{"compound": "otherwise H-terminated Si(001)-(2×1)", "system": "reaction SiH2CH3* + H* → SiH2* + CH4(g) (elimination from an adsorbed fragment; the group's CH3 leaves with the other site's H) at neighbouring atoms of two dimers in one row (Ge-SiH2CH3 and Ge-H), lateral cell area of 2.36 nm²", "method": "transition-state theory on ωB97M-V//r2SCAN+rVV10", "remark": "not checked against measurements", "log10 k (k in s⁻¹) at 400 °C": -7.7, "log10 k (k in s⁻¹) at 600 °C": -3.0, "log10 k (k in s⁻¹) at 800 °C": -0.1, "log10 k (k in s⁻¹) at 1000 °C": 2.0}
{"compound": "lanthanum-doped ZrO2 in the polar Pca2_1 phase, La on 12.5% of cation sites with compensating V_O on 3.12% of O sites", "system": "fully relaxed, single Zr28La4O62 SQS", "method": "r2SCAN+rVV10", "remark": "the polar phase is strongly distorted", "average volume per cation [Å3]": 35.21, "mean polar off-site displacement of the anion sublattice from fluorite [Å]": 0.178}